Computed values

| Crystal | Symmetry | Theory | E_g^dir − E_g (DD-r2SCANH) [eV] |
|---|---|---|---|
| AuLiNa2O2 | Fmmm | DD-r2SCANH with spin-orbit coupling | 0.22 |
| normal spinel magnesium orthotitanate | - | DD-r2SCANH | 0.00 |
| barium monoaluminate | Imm2 | DD-r2SCANH with spin-orbit coupling | 0.39 |
| double perovskite Cs2AgInF6 | Fm-3m | DD-r2SCANH with spin-orbit coupling | 0.00 |
| calcium orthotellurate | R-3 | DD-r2SCANH with spin-orbit coupling | 0.31 |
| NaCuS | P63/mmc | DD-r2SCANH with spin-orbit coupling | 0.00 |
| AgCu3TiS4 | P-43m | DD-r2SCANH with spin-orbit coupling | 0.11 |
| orthorhombic iron disilicide | - | DD-r2SCANH | 0.07 |
| PdAg2Cl6 | R-3 | DD-r2SCANH with spin-orbit coupling | 0.18 |
| thallium tetrafluoroaluminate | C2/c | DD-r2SCANH with spin-orbit coupling | 0.26 |
| LiGe2BN4 | Pc | DD-r2SCANH with spin-orbit coupling | 0.00 |
| Na2GeOS2 | Cmc2_1 | DD-r2SCANH with spin-orbit coupling | 0.43 |